First-principles data

Within r2SCAN meta-GGA, Na5GaGe2 (space group P21/m) is found to have a computed energy gap of 0.43 eV.

Within DFT-LDA, CoNiCu3Al5 (space group P4mm) (remark: doubtful: it includes the strain energy of another functional's geometry) is found to have an E_form of -0.41 eV/atom.